* CrZnSF5 (P1), Hg at the Zn position (4-fold site), 1 in 4: r2SCAN+rVV10 substitution energy 2.4 eV
* MnFe2Ni (P4mm), Al at the Ni position, 1 in 9: r2SCAN density of states within about 0.4 eV of the Fermi level 0.772 states/eV per atom
* elpasolite K2NaCrF6, Sn at the Cr position, 1 in 4: r2SCAN+rVV10 net spin moment of the cell 10 μB, largest spin moment on one atom 2.541 μB
* SnZn3S4 (P-43m): PBEsol (remark: doubtful: the cell is unstable against strain in DFT) elastic constant C11 77.78 GPa, elastic constant C12 55.68 GPa, elastic constant C44 -19.60 GPa
* Cu3Ni3Sb2 (Fmmm): r2SCAN density of states within about 0.4 eV of the Fermi level 0.569 states/eV per atom
* Pd3Au2SnAs2 (Cm): r2SCAN (remark: doubtful: it relaxed to a cell whose proportions differ from the given one's by over 8%) density of states within about 0.4 eV of the Fermi level 0.394 states/eV per atom, energy of mixing from Au5SnAs2 and Pd5SnAs2 in the Immm structure -9.854 meV/atom
* Li3Nb2VCo3Al3 (Cc): PBEsol elastic Debye temperature 556.4 K
* Ba2H2O2ClI (P3m1), Se at the Cl position, 1 in 4: HSE06 calculated widest gap near the Fermi level 3.924 eV, calculated gap between filled and empty levels 0.633 eV, net spin moment of the cell 1 μB, largest spin moment on one atom 0.517 μB
* (010) RbCl2F surface (Cm), 11.5 Å film: GAM electron affinity 3.3 eV
* (11-20) InAu2Sb surface (P-6m2), 6.5 Å film: r2SCAN surface energy 0.7 J/m²
* Rh2PdAl3 (P4/mmm): LDA density of states within about 0.4 eV of the Fermi level 0.342 states/eV per atom
* SnPt3S8 (P2/m), isolated sheet, 3 layers: HSE06+D3 cleavage energy 0.3 J/m²
* Au4C6Se3S3 (P1): PBEsol+D3(BJ) (remark: doubtful: it includes the strain energy of another functional's geometry) energy of mixing from Au2C3S3 and Au2C3Se3 in the P-1 structure 4.354 meV/atom
* Mg2RhAl3 (R-3m), Co substituting for Rh, 1 in 4: MS-PBEl density of states within about 0.4 eV of the Fermi level 0.364 states/eV per atom
* (10-10) Pd6Ge2As surface (P-62m), 5.9 Å film: HSE03 density of states within about 0.2 eV of the Fermi level 0.360 states/eV per atom
* CsRb3Mg4P4 (I4mm): HSE06 density 3.069 g/cm³, mean distance to the nearest neighbour 2.927 Å, lattice constant a 6.356 Å, lattice constant c 16.35 Å, mean distance from Cs to its 18 nearest neighbours 3.956 Å, mean distance from Rb to its 18 nearest neighbours 3.925 Å